First-principles data

ilmenite-type LiNbO3 (R-3), V substituting for Nb, 1 in 8
functional: r2SCAN+D3(BJ)-ATM
substitution energy: 1.32 eV

IrSnSe (P21/c), In substituting for Sn, 1 in 12
functional: r2SCAN meta-GGA
substitution energy: 0.66 eV

V2Pt9Au intermetallic (No. 123), Ni_Pt (site 4 of 4), 1-in-18 replacement
functional: r2SCAN meta-GGA
remark: doubtful
substitution energy: 0.20 eV

Mg2CdHgSe4 (magnesium cadmium mercury selenide) (No. 156), In_Cd, 1-in-4 replacement
functional: GGA-PBEsol
substitution energy: 0.69 eV

Ga3InSe3S, Si_Ga (next to 1 In, 1 S and 2 Se) in a sheet, 1-in-12 replacement
functional: MACE-MPA-0 (machine-learned potential)
substitution energy: 0.75 eV

D022 niobium trialuminide, Re_Nb, 1-in-9 replacement
functional: HSE06 hybrid DFT
substitution energy: 1.63 eV

Ta2Co intermetallic (No. 140), Mo_Co, 1-in-8 replacement
functional: r2SCAN+rVV10
substitution energy: 2.07 eV

BeAg2SnTe4 (beryllium silver tin telluride) (No. 121), Pb_Ag, 1-in-8 replacement
functional: r2SCAN meta-GGA
substitution energy: 0.46 eV